Computed values

Q: What does r²SCAN give for Se substituting for S in a sheet of ZrS2 (3.12% Se)?
A: The E_vac − E_VBM is 6.78 eV.

Q: What does GGA-PBEsol give for the (110) surface of CoCrO4 in Cmcm (13.4 Å film) (remark: doubtful)?
A: The electron work function is 4.72 eV.

Q: What does GGA-PBEsol give for neutral antisite nickel on the tin sublattice in Hf2Ni9Sn in P4/mmm, no. 123 (periodic cell with 48 atoms)?
A: The DOS within ~0.4 eV of EF is 0.719 states/eV per atom, the spin polarisation of the electronic states near the Fermi level is -8.28 %, the total spin magnetic moment of the cell is 1.314 μ_B and the highest spin magnetic moment among all atomic sites is 0.619 μ_B.

Task: estimate the AM05 result for Hf2Ni12P7 in P-6, no. 174.
Answer: DOS within ~0.4 eV of EF 0.485 states/eV per atom

Task: estimate the LDA result for a Sc5Al3(100) slab in I4/mmm, no. 139 (film thickness 6.5 Å).
Answer: DOS within ~0.2 eV of EF 1.483 states/eV per atom

Q: What does GGA-PBEsol give for Mg substituting for Sr (4-fold site) in SrHfO3 in Cmcm (1 in 8)?
A: The substitution energy is 1.99 eV.

Q: What does r2SCAN+rVV10 give for a Nb4Mo3Ru2(10-10) slab in P-3m1, no. 164 (film thickness 7.7 Å)?
A: The calculated band gap is 0.00 eV.

Q: What does HSE give for HfGeO4 (hafnium germanate) in I41/a, no. 88?
A: The calculated widest band gap in the vicinity of the Fermi level is 6.177 eV and the calculated gap between the highest occupied and lowest unoccupied levels is 6.177 eV.

Q: What does GGA-PBEsol give for a slab model of the (100) surface of Hf4Se (roughly 8 angstroms thick)?
A: The DOS within ~0.2 eV of EF is 1.206 states/eV per atom.

Q: What does HSE give for InAl3As2Sb2 in P3m1, no. 156?
A: The volume is 27.3 Å3/atom.

Task: estimate the HSE result for Ti4Ir4SiGe3 in Pm, no. 6 (remark: doubtful: the cells may differ in a second way, such as a distortion that only some of them made, so their differences needn't come from the stated change).
Answer: DOS within ~0.4 eV of EF 0.408 states/eV per atom and enthalpy of mixing ΔH_mix from the Pnma end members TiIrSi and TiIrGe -7.823 meV atom⁻¹

Q: What does GGA-PBEsol give for a WMoCr(100) slab in P4/nmm, no. 129 (film thickness 6.1 Å)?
A: The DOS within ~0.2 eV of EF is 1.236 states/eV per atom.

Q: What does r2SCAN+SOC give for a neutral scandium monovacancy (11-fold site) in Sc5Pd2As in Fmmm, no. 69 (32-atom supercell, referenced to the pure elements) (remark: doubtful: it includes the strain energy of another functional's geometry)?
A: The E_f is 2.24 eV.

Task: estimate the r2SCAN+rVV10 result for a Mn6Ge2P(10-10) slab in P-62m, no. 189 (film thickness 5.5 Å).
Answer: calculated band gap 0.00 eV

Task: estimate the r²SCAN result for an YAg2Al(110) slab in Fm-3m, no. 225 (film thickness 7.1 Å).
Answer: DOS within ~0.2 eV of EF 0.536 states/eV per atom

Task: estimate the GGA-PBEsol result for a slab model of the (10-10) surface of LaRuZn (around 12 Å in thickness, indices relative to the ordered structure's axes, outermost La exchanged for Y).
Answer: mean nearest-neighbour (NN) spacing 2.660 Å, separation of the outermost nuclei along the surface normal 10.60 Å and minimum distance d_min from a substitution site to any atom in the rest of the slab 2.668 Å

Task: estimate the r²SCAN result for a MnNi3(100) slab in I4/mmm, no. 139 (film thickness 3.5 Å) (remark: not the ground state; doubtful: it includes the strain energy of another functional's geometry).
Answer: γ_surf 2.12 J/m²

Q: What does HSE give for a neutral tin monovacancy (site 2 of 4) in AuCu7Sn8 in P-3m1, no. 164 (periodic cell with 48 atoms)?
A: The DOS within ~0.4 eV of EF is 0.290 states/eV per atom.

Q: What does r2SCAN+D3(BJ)-ATM give for Hf3VS8 in P2/m?
A: The DOS within ~0.4 eV of EF is 0.237 states/eV per atom, the spin polarisation of the electronic states near the Fermi level is 73.16 % and the highest spin magnetic moment among all atomic sites is 1.230 μ_B.

Q: What does r2SCAN+D3(BJ) give for neutral interstitial oxygen in Sr2Zn3Ga4Ge in P-4m2, no. 115 (30-atom supercell, referenced to the pure elements)?
A: The E_f is -2.82 eV.

Task: estimate the HISS result for a CoPt2(10-10) slab in P-62m, no. 189 (film thickness 6.3 Å).
Answer: calculated band gap 0.00 eV

Task: estimate the r²SCAN result for Ti4TaV3Si8 in Pmm2, no. 25.
Answer: DOS within ~0.4 eV of EF 0.562 states/eV per atom

Task: estimate the r²SCAN result for a Rb3CoH6(110) slab in Fm-3m, no. 225 (film thickness 11.9 Å).
Answer: γ_surf 0.40 J/m²

Task: estimate the rVV10 result for arsenic at the selenium position in SbSeCl in P63mc, no. 186 (1 in every 18 substituted) (remark: doubtful: the moment doesn't fit the electron count, so bands are partly filled on this k-mesh).
Answer: total spin magnetic moment of the cell 0.742 μ_B and highest spin magnetic moment among all atomic sites 0.130 μ_B

Task: estimate the HISS result for a neutral molybdenum monovacancy (next to 6 Mo and 2 Ti) in TiMo8 in I4/mmm, no. 139 (periodic cell with 27 atoms).
Answer: DOS within ~0.4 eV of EF 0.485 states/eV per atom

Task: estimate the PET-OMAD-S (machine-learned potential) result for a Rb2N3I(100) slab in P4/mbm, no. 127 (film thickness 9.3 Å).
Answer: γ_surf 0.16 J/m²

Task: estimate the HSE result for an Au4Al(101) slab in I4/m, no. 87 (film thickness 11.6 Å) (remark: doubtful: it includes the strain energy of another functional's geometry).
Answer: γ_surf 1.11 J/m²

Task: estimate the GGA-PBEsol result for oxygen at the fluorine position in KSnF3 (potassium trifluorostannate(II)) in R-3, no. 148 (doped with 16.7% oxygen).
Answer: total spin magnetic moment of the cell 1 μ_B and highest spin magnetic moment among all atomic sites 0.178 μ_B

Task: estimate the LDA result for a CdZn3S3Se(010) slab in Cm, no. 8 (film thickness 3.9 Å).
Answer: E_vac − E_VBM 6.44 eV

Q: What does MS1 give for Ba2Ca7Se3Te6 in Cm, no. 8 (remark: doubtful: it includes the strain energy of another functional's geometry)?
A: The formation energy from the elements is -1.87 eV/atom.

Task: estimate the HSE06@PBE result for an isolated sheet of SnZnSSe in R3m, no. 160 (layer count 2) (remark: doubtful).
Answer: EA 3.76 eV

Q: What does PBEsol+DMFT give for the (100) surface of MnFeSn4 in I422 (9.7 Å film)?
A: The largest local d moment surviving at long times in the paramagnet is 3.201 μ_B and the largest instantaneous d-shell moment m_inst is 3.404 μ_B.